Computed values

Formula	Space group	Case	Functional	Remark	Result
monoclinic ordered SnS1.25Te0.25Se0.5	Cm	-	SevenNet-l3i5 (machine-learned potential)	-	atomic volume 26.7 Å³ per atom
orthorhombic iron tetraboride	-	(010) slab, 7.9 Å film	DFT-LDA	doubtful	work function 6.05 eV
orthorhombic Al1 N3 Y2	Immm	-	DFT (PBEsol)	-	atomic volume 12.5 Å³ per atom
tetragonal Al4 Ba1	I4/mmm	-	r2SCAN meta-GGA	-	atomic volume 23.6 Å³ per atom
monoclinic Ge4 Si2 Ta3	C2	-	DFT (PBEsol)	-	atomic volume 15.3 Å³ per atom
orthorhombic ordered TiTa0.5Nb0.5Al6	Pmmm	V_Ti^{0} defect, 32-atom cell	r2SCAN meta-GGA	-	N(E) within ~0.4 eV of EF 0.307 states/eV per atom
trigonal Cr1 Mo2 N4 W1	P-3m1	(11-20) slab, 7.0 Å film	DFT-LDA	doubtful	surface energy σ 2.87 J/m²
α-quartz germanium dioxide	P3221	(0001) slab, 11.3 Å film	DFT-LDA	-	surface energy σ 1.13 J/m²